HSE gives an interstitial tungsten atom in cubic scandium sesquioxide (atoms exchanged with reservoirs of the pure elements) (remark: a lower state may be missing; a hybrid suits this metal reservoir poorly; not checked against measurements) a ΔE_f(q = +1) with the Fermi energy at the VBM of 2.45 eV and a ΔE_f(q = 0) with the Fermi energy at the VBM of 6.84 eV. ωB97M-V/C-PCM//B3LYP-D4 gives the oxidation of the Si-Si bond of Si(OH)₂-Si by H₂O₂ with F⁻ in water, on an edge of a ten-atom silicon cage capped with H as on a (100) face (cluster model) (+3 explicit H2O, [etchant] = 1 mol/L, preassociated, alternative to the lowest path, stepwise oxidation) (remark: this method missed its lab check) a ΔG‡(25 °C, largest rise from reactants or any earlier minimum) of 58.9 kJ/mol.